ZnO (P63mc) with Nb on 1.39% of the Zn sites (5.9×10²⁰ cm⁻³), periodic array of neutral dopants, at the undoped r2SCAN lattice, site symmetry m, no spin-orbit coupling
functional: LAK on r2SCAN geometries
remark: not checked against measurements; another form is close in energy, and other methods may prefer it
second-lowest minority-spin Nb d conduction-band level, mean energy above the VBM: 4.43 eV
lower band edge of the second-lowest Nb d minority-spin level in the CB above the VB edge: 3.92 eV
E_max of the second-lowest minority-spin Nb d level in the CB, referenced to the valence band maximum: 4.96 eV
occupation of the second-lowest minority-spin Nb d level in the CB: 0.0 %
percentage of the second-lowest minority-spin Nb d level in the conduction band localized on Nb: 48 %